* monoclinic HfO2 in P21/c, C on O's site, charge +1, spin 1/2, on the O site with 3 Hf at a mean 2.08 Å, about C1 symmetry, nucleus: O with 1 C at 1.46 Å and 3 Hf at 2.20 to 2.22 Å, 1.46 Å from the atom with the most spin: HSE l = 1 component of the spin population in the atom's PAW sphere 0.041 electrons
* α-aluminum oxide, N–vacancy defect pair (NO–VAl), charge -1, spin 1/2, about C1 symmetry, nucleus: O with 1 N at 1.42 Å and 2 Al at 1.92 to 2.00 Å, 1.42 Å from the atom with the most spin: HSE l = 1 component of the spin population in the atom's PAW sphere 0.058 electrons